Simulation summary

Within r²SCAN, Mo₁₅N₁₆ (Cm) is found to have a bulk modulus B of 321 GPa.
Within r2SCAN+rVV10, CMg₃Te (Pm3̄m) is found to have a bulk modulus B of 74 GPa.
Tl2Zn3F8 (C2/m) was studied in r²SCAN, where its bulk modulus B equals 40 GPa.
Within r²SCAN, As₄Ga₃Tl (I4̄2m) is found to have a bulk modulus B of 64 GPa.
Cs₆F₈HfTe (Fm3̄m) was studied in r2SCAN+rVV10, where its bulk modulus B equals 24 GPa.
Within r²SCAN, Co₈Ga (I4/mmm) is found to have a bulk modulus B of 197 GPa.
Within r²SCAN, Al₆IrNi₆Si₂ (R3m) is found to have a bulk modulus B of 178 GPa.
Al₁₂Ru₄Sc₃ (P6₃/mmc) was studied in r²SCAN, where its bulk modulus B equals 135 GPa.
AlBe₃CuO₅ (R3̄m) was studied in r2SCAN+U, where its bulk modulus B equals 208 GPa.
Au₂Hg₉Pd₆Pt (Cmmm) was studied in r²SCAN, where its bulk modulus B equals 124 GPa.
HfN₃Ta (Pnma) was studied in r²SCAN, where its bulk modulus B equals 292 GPa.
Within r²SCAN, B₂O₆W (P2/c) is found to have a bulk modulus B of 40 GPa.